At the TASK level, a Si dangling bond (backed by three N) with P in place of the Si near the interface of SiO2 on Si3N4 (6.8 Å into the amorphous Si3N4 from interface 1) (remark: one site in one model; shallow levels aren't counted) shows a stable charge with the Fermi level at the VBM of amorphous Si3N4 of 2 e and a stable charge with the Fermi level at the CBM of amorphous Si3N4 of -2 e.